Calculated properties

Task: estimate the the RPA on formation and cohesion (on r2SCAN's orbitals) result for magnesium nitride (space group #164).
Answer: RPA-calculated E_form -0.80 eV per atom and RPA cohesive energy 3.53 eV per atom
Measurements on Mg3N2 (Ia-3) find a cohesive energy of 439.58 kcal/mol (0 K). Measurements on Mg3N2 (cubic, Ia-3) find a formation enthalpy of -461 kJ/mol, or -0.956 eV/atom.

Task: estimate the the RPA on formation and cohesion (on r2SCAN's orbitals) result for elpasolite ScNaRb2F6.
Answer: RPA-calculated E_form -3.55 eV per atom